Calculated properties

HSE06@PBE run on ZnS, (10-10) film, about 10 Å thick, with O for the outermost S finished: CBM depth below vacuum = 3.80 eV